First-principles data

AgIn3P2Te2 [P-4m2] by r2SCAN+D3(BJ) → calculated smallest direct gap 0.284 eV
ordered Cd$_{0.75}$Zn$_{0.25}$S [#115] by evGW0@r2SCAN → calculated smallest direct gap 2.412 eV
PbLa$_2$TiO$_6$ (lead lanthanum titanium oxide) [#148] by GW (G0W0 from PBE) → calculated smallest direct gap 3.235 eV
ordered Ge$_{0.5}$Si$_{0.5}$O$_2$ [#65], -1% biaxial strain parallel to (001) by BLYP+D3 → calculated smallest direct gap 3.160 eV
InAlSe3 [C2/m], at 6 GPa by HSE06+D3(BJ) → calculated smallest direct gap 1.355 eV
Cl2 H1 K3 [#164], +0.75% uniaxial deformation along [11$\bar{2}$0] by HSE06 → calculated smallest direct gap 5.281 eV
zirconium(IV) sulfide [#166] by vdW-DF-cx → calculated smallest direct gap 1.463 eV
ordered CdBeS$_{1.5}$Se$_{0.5}$ [#38] by CAM-B3LYP → calculated smallest direct gap 5.262 eV
As6 Mg4 Sb1 V1 [#8], fixed Mg$_4$VPAs$_6$ cell by HSE06 → calculated smallest direct gap 0.817 eV
ordered In$_{0.75}$Ga$_{0.25}$Se$_{0.5}$S$_{0.5}$ [#160], +2% biaxial strain in (0001), no Poisson relaxation by HSE06+D3(BJ) → calculated smallest direct gap 1.155 eV, energy relative to the unstrained cell 7.161 meV/atom, mean in-plane stress, positive in tension 2.140 GPa
Cs2Ga2BrCl5 [P1], -1% biaxial strain in the (001) plane by HSE12s → calculated smallest direct gap 4.882 eV
bismuth oxysulphide [#164], +2% biaxial strain in (0001), no Poisson relaxation by HSE06 → calculated smallest direct gap 2.774 eV, energy relative to the unstrained cell 9.817 meV/atom, mean in-plane stress, positive in tension 4.200 GPa
ordered Sr$_{0.5}$Ca$_{0.5}$PbTe$_{0.5}$S$_{1.5}$ [#6] by rev-vdW-DF2 → calculated smallest direct gap 1.558 eV
ordered Mg$_{0.75}$Zn$_{0.25}$O [#12] by PBEsol → calculated smallest direct gap 3.664 eV
Br1 Ca1 Cl5 Mg1 Tl2 [#1], at 1 gigapascals by HSE06 → calculated smallest direct gap 4.612 eV
Pb4Zn2S3Se3 [P3m1] by r2SCAN → calculated smallest direct gap 1.643 eV